Computed values

According to DFT-PBEsol, intermetallic CaPdAg₄ (F4̄3m, no. 216) (biaxially strained by +0.5% in the (111) plane) (remark: without LO-TO splitting) has a highest Γ-point phonon frequency of 266 cm⁻¹.
At the MACE-MPA-0 (machine-learned potential) level, cesium calcium cadmium telluride (Cs₂CaCd₂Te₄) (C2/m, no. 12) (remark: without LO-TO splitting) shows a highest Γ-point phonon frequency of 160 cm⁻¹.